Calculated properties

At the transition-state theory on r2SCAN+rVV10 level, the reaction [C4H9S]* + Ru(EtCp)2 → EtCp* + [C4H9S]Ru(EtCp) (Ru(EtCp)2 = bis(ethylcyclopentadienyl)ruthenium) at a full inhibitor layer of butanethiol (bound by BuSH → C4H9S* + ½ H2; 5.3 per nm²), less one molecule per cell, on (2×1)-O/W(110) with 1/2 ML of O at 3-fold sites (10 Pa gas pressure, 1.70 nm² cell) (remark: not checked against measurements; a lower path may exist; from a constrained structure, not a true saddle; the reference layer relaxed to a lower form; with estimated vibrations) shows an Arrhenius parameter E<sub>a</sub> for the rate constant from the adsorbed state at 250 °C of 4.66 eV, a log₁₀ of the Arrhenius prefactor for the surface reaction starting from the adsorbed state, in s⁻¹, at 250 °C of 13.5, a log10(k/s⁻¹) from the adsorbed state at 250 °C of -31.4 and a log10 of the probability of reaction per gas-surface collision at 250 °C of -43.2.